- Ce-alloyed polar Pca2₁ Hf0.5Zr0.5O2 with Ce on 18.8% of cation sites, stress-free, one quasi-random Hf13Zr13Ce6O64 cell: LDA (remark: not checked against measurements) direction-averaged optical permittivity 5.82
- gaseous TaH2, name: tantalum dihydride: ωB97M-V without VV10//ωB97X-D3(BJ) (remark: a ground state's spin is unsure) total dipole moment 1.91 D
- CHC(C)O* → CCO* + CH* on Rh(211) precovered with 16.9 O atoms/nm², 1.07 nm² cell: optB88-vdW//rev-vdW-DF2 (remark: the same calculation in rev-vdW-DF2 missed its lab check on clean surfaces' barriers; the surface itself rearranges; the layer rearranges into a higher form than its reference, and a lower one may exist; an adsorbed state may be short-lived; the layer has a lower arrangement that the search missed; may include a further rebuilding of the surface; the layer is metastable) barrier height from the adsorbed reactant to the transition state 0.72 eV
- 5-atom Cu cluster on hydroxylated monoclinic HfO2(-111), with 2.3 terminal OH and 2.3 bridging OH per nm², unreacted with the surface: r²SCAN+rVV10 (remark: this method missed its lab check; the flat form isn't level) energy of the heaped or upright form less the flat-lying form 0.31 eV
- Cl-terminated Si(110), reaction GeCl2(g) + Cl* → GeCl3* (insertion in a surface bond) at a surface Si atom, 1.25 nm² cell: HSE06-D3(BJ)//r²SCAN+rVV10 with a ωB97M-V cluster correction (remark: not checked against measurements; includes the strain of a crowded layer) transition-state energy relative to the adsorbed state 2.27 eV, ΔE‡ measured from the infinitely separated reactants 1.81 eV, reverse activation energy 1.31 eV, maximum uphill energy along the reaction pathway, from any state to any later one 2.27 eV
- gas-phase DEA reaction MnOF2 + e⁻ → MnF2⁻ + O: r²SCAN-D4//ωB97X-D3(BJ) (remark: not checked against measurements) thermochemical reaction threshold ΔE(0 K) 2.53 eV
- clean copper (111) surface, reaction [C4H9S]* + RuCp2 → C5H5* + [C4H9S]Ru(C5H5) (RuCp2 = bis(cyclopentadienyl)ruthenium) at a full inhibitor layer of butanethiol (bound by BuSH → C4H9S* + ½ H2; 6.1 per nm²), less one molecule per cell,, 1.48 nm² cell, gas at 10 Pa: transition-state theory on r²SCAN+rVV10 (remark: not checked against measurements; from a constrained structure, not a true saddle; the products lie above the transition state; the top may be a constrained point on the way into the layer; with estimated vibrations) log10(net TOF / s⁻¹) at 150 °C, without competing reactions -26.8, log10(net TOF / s⁻¹) at 250 °C, without competing reactions -20.5, log10(net TOF / s⁻¹) at 350 °C, without competing reactions -16.7
- vapor-phase oxidative addition (OA) step RhCl(PF3) + NH3 → RhH(NH2)Cl(PF3): CCSD(T)//ωB97X-D3(BJ) (remark: the same calculation in ωB97M-V missed its lab check on activation energies; its basis overbinds saddles with such heavy atoms, so the barrier is probably too low) activation enthalpy at 298 K relative to the separated reactants on the triplet surface 90.8 kJ mol⁻¹